Calculated properties

Crystal & Theory & Remark & Result \\
\hline
HfTi electrode on a-HfO$_2$ & r2SCAN with HSE06 band edges & a learned potential made the glass; doubtful & p-type barrier height 4.30 eV \\
In$_3$Ti electrode on a-Al$_2$O$_3$ & r2SCAN with HSE06 band edges & a learned potential made the glass; doubtful & p-type barrier height 4.29 eV \\
Hf$_3$Ti electrode on a-Al$_2$O$_3$ & r2SCAN with HSE06 band edges & a learned potential made the glass; doubtful & p-type barrier height 4.69 eV \\
interface between a-Y$_{0.6}$Al$_{0.4}$O$_{1.5}$ and GaN & r2SCAN with hybrid band edges & a learned potential made the glass & ΔE$_v$ (barrier for holes) 1.19 eV \\